| Formula | Space group | Case | Functional | Remark | Result | expt. |
|---|---|---|---|---|---|---|
| trigonal Zr2TaFe6 | P-3m1, No. 164 | - | r²SCAN+DMFT at 600 K with a fixed double counting | - | magnetic ions' share of the states at the poorer edge of the gap by DMFT, taken as 0 if there is no gap or a wide band sets it 0.00 % | - |
| monoclinic Co2Te3 | C2/m, No. 12 | double counting: fixed, bands: pbesol, kelvin: 600 | PBEsol+DMFT at 600 K with a fixed double counting, paramagnetic | - | paramagnet's gap by DMFT 0.0 eV; mass enhancement by DMFT 1.98; electronic heat capacity coefficient γ by DMFT, per formula unit 12.1 mJ/(mol K²); paramagnet's largest lasting local moment along one axis by DMFT 0.94 μB; largest instantaneous local moment along one axis by DMFT 1.58 μB | - |
| monoclinic Fe5Co2Al7 | P2/m, No. 10 | - | DFT-r2SCAN | - | volume 12 Å³/atom | - |
| cubic Ta2Ni3CuGa2 | Pn-3m, No. 224 | compare: mixture | DFT (LDA) | - | volume in LDA 12.67 Å³ per atom; formation energy in LDA -0.297 eV per atom | - |
| rhombohedral V3ZnN | R-3m, No. 166 | - | DFT-r2SCAN | - | bulk modulus 162 GPa | - |
| (10-10)-oriented hexagonal FeRu2B surface | P63/mmc, No. 194 | - | DFT-r2SCAN | - | work function 4.6 eV | - |
| monoclinic ZnAl2SnO6 | P21, No. 4 | - | r²SCAN+rVV10 | - | energy of formation -2.5 eV/atom | - |
| monoclinic Ti2TaO6 | C2/m, No. 12 | - | r²SCAN+U | - | net moment 0.0 μB/atom | - |
| tetragonal Mg2CrH8 | I-42m, No. 121 | - | DFT-r2SCAN | - | volume 8 Å³/atom | - |
| Y2CoSe2F4 | R3m | - | r²SCAN+rVV10 | - | net moment 0.0 μB/atom | - |
| TaV2In | P63/mmc | - | DFT-r2SCAN | - | volume 18 Å³/atom | - |
| tetragonal Mn2GeO4 | I-42d, No. 122 | - | DFT-HSE06 | - | computed least direct gap 3.37 eV; computed band gap with spin-orbit coupling 3.26 eV; density 4.43 g/cm³; energy above competing phases -22 meV/atom | Mn2GeO4 (δ, Sr2PbO4 type, Pbam): density = 5.68 g/cm³ (X-ray density) |
| tetragonal Cd2Al4SnGeAs8 | P-42m, No. 111 | - | DFT-HSE06 | - | computed band gap 1.6 eV | - |
| monoclinic Li5Mn7O16 | P2/m, No. 10 | - | r²SCAN+U | - | computed least direct gap 0.93 eV | - |
| trigonal Nb11Tc7O52 | P3, No. 143 | - | DFT-r2SCAN | - | density 4.06 g/cm³; energy above competing phases 38 meV/atom; cohesive energy 5.91 eV/atom | - |
| monoclinic MnVO4 | P21, No. 4 | - | r²SCAN+U | - | computed band gap 0.9 eV | - |
| hexagonal Ta2Fe3Ge | P63/mmc, No. 194 | double counting: fixed, bands: pbesol, kelvin: 600 | PBEsol+DMFT at 600 K with a fixed double counting, paramagnetic | - | paramagnet's gap by DMFT 0.0 eV; mass enhancement by DMFT 2.49; electronic heat capacity coefficient γ by DMFT, per formula unit 72.7 mJ/(mol K²); paramagnet's largest lasting local moment along one axis by DMFT 1.03 μB; largest instantaneous local moment along one axis by DMFT 2.00 μB | - |
| monoclinic Ru5Si6 | P21, No. 4 | - | a learned potential, on a structure that the potential relaxed and DFT didn't | - | volume by a learned potential, on a structure that it relaxed and DFT didn't 13.57 Å³ per atom; formation energy by a learned potential, on a structure that it relaxed and DFT didn't -0.525 eV per atom; energy above rivals by a learned potential, on a structure that it relaxed and DFT didn't 117 meV per atom | - |
| monoclinic NaBaCr2F9 | P21/c, No. 14 | - | r²SCAN+U | - | bulk modulus 57 GPa | - |
| cubic Ti3Mn | Pm-3n, No. 223 | - | DFT-r2SCAN | - | volume 16 Å³/atom | - |
| monoclinic RbCuCoO2 | P2/c, No. 13 | - | r²SCAN+U | - | volume 16 Å³/atom | - |
| monoclinic Co3Si5 | C2/m, No. 12 | - | DFT-r2SCAN | - | energy of formation -0.3 eV/atom | - |
| PbMn2F6 | Pmn21 | (100) surface | r²SCAN+U | - | surface energy 0.4 J/m2 | - |
| TiVO4 | C2/m | - | r²SCAN+U | the magnetic order is undecided | largest atomic moment 0.72 μB; magnetisation 0.17 T; lead of parallel spins over the best other order 0.0 meV per magnetic atom | - |